DFT results

Ba5SrAu3 (space group P2/m)
functional: DFT (r2SCAN)
states at the Fermi level per eV per atom of its element (Ba 5d): 0.84
states at the Fermi level per eV per atom of its element (Sr 4d): 0.51
states at the Fermi level per eV per atom of its element (Au 5d): 0.023

ZrPd2Sb (space group P63/mmc, No. 194)
functional: DFT (r2SCAN)
resistivity times mean free path along worst axis: 43.2 ×10⁻¹⁶ Ω m²

HfNi2Cu (space group I4/mmm)
functional: DFT (r2SCAN)
states at Fermi level with spin-orbit coupling: 0.39 per eV per atom
cohesive energy with spin-orbit coupling: 5.11 eV/atom

TaTi2Zr3N6 (space group C2/m, No. 12)
functional: DFT (r2SCAN)
plasma frequency: 7.42 eV
rms Fermi velocity: 7.78 ×10⁵ m/s
resistivity times mean free path: 7.26 ×10⁻¹⁶ Ω m²
lowest plasma frequency: 7.29 eV
highest plasma frequency: 7.66 eV
resistivity times mean free path along best axis: 6.90 ×10⁻¹⁶ Ω m²

YbFe4Ge2 (space group P42/mnm)
functional: DFT (r2SCAN)
site moments (Yb): 0.04 μB
site moments (Fe): 2.71 μB
site moments (Ge): -0.08 μB

CaLaON (space group Pbcm)
functional: DFT (r2SCAN)
energy of formation: -2.27 eV per atom

ZnNiCoY2 (space group Imm2, No. 44)
functional: DFT (r2SCAN)
shear modulus: 34.6 GPa
Young's modulus: 91.7 GPa
Poisson ratio: 0.33
density: 6.51 g/cm³
hydrostatic bulk modulus: 87.6 GPa
universal anisotropy index: 0.22

Hg2YRbF8 (space group C2/m, No. 12)
functional: DFT (r2SCAN)
mean electron mass: 0.64 electron masses

MgIrAuIn (space group P4mm)
functional: DFT (r2SCAN)
energy of formation: -0.34 eV per atom

Zn6Sb (space group P4/mmm)
functional: DFT (r2SCAN)
plasma frequency: 8.29 eV
rms Fermi velocity: 12.1 ×10⁵ m/s
resistivity times mean free path: 9.22 ×10⁻¹⁶ Ω m²
lowest plasma frequency: 8.13 eV
highest plasma frequency: 8.58 eV
resistivity times mean free path along best axis: 8.48 ×10⁻¹⁶ Ω m²

NbSb3O8 (space group Pc, No. 7)
functional: DFT (r2SCAN)
electron mass (along a): 0.48 m_e
electron mass (along b): 0.62 m_e
electron mass (normal to the ab plane): 1.4 m_e

Cd2HgTl3F9 (space group P-3m1, No. 164)
functional: DFT (r2SCAN)
mean Bader charge (Tl): 0.89 e
mean Bader charge (Hg): 1.32 e
mean Bader charge (Cd): 1.50 e
mean Bader charge (F): -0.78 e